When CaRuCoAs2 in I-4m2, #119 is calculated with PBEsol+DMFT, the largest long-lived d-shell local moment in the paramagnetic state is 0.142 Bohr magnetons, the maximum equal-time d-shell moment is 1.445 Bohr magnetons and the quasiparticle mass enhancement is 1.182.

We ran r²SCAN on Pd3Se4 in C2/m, #12 and found that its average distance between Pd and its 7 nearest neighbours is 2.644 Å.

When MnPt2Cu6 in C2/m, #12 is calculated with r²SCAN (remark: not the ground state), the DOS near EF (about ±0.2 eV) is 0.323 states/eV per atom, the spin polarisation near the Fermi level is -7.28 % and the maximum spin magnetic moment on a single atom is 3.982 Bohr magnetons.

When HfNbNiGe2 in C2/m, #12 is calculated with TM, the DOS near EF (about ±0.4 eV) is 0.504 states/eV per atom.

We ran TASK on Ge2PtSe2Te2 in C2/m and found that its electron effective mass is 0.18 m0.

We ran N12 on the Cd_{Zn} defect in La3Pt4Zn4 in C2/m, #12 (1 in 12) (remark: doubtful: it includes the strain energy of another functional's geometry) and found that its substitution energy E_sub is 0.40 eV.

We ran HSE on C substituting for N (site 7 of 7) in Ga4Al3N7 in R3m (14.3% C) and found that its computed energy gap between occupied and unoccupied states is 0.000 eV.

We ran r²SCAN+SOC on the (10-10) surface of Sc3Ru3BP2 in P-62m, #189 (16.9 Å film) and found that its electron work function is 3.63 eV.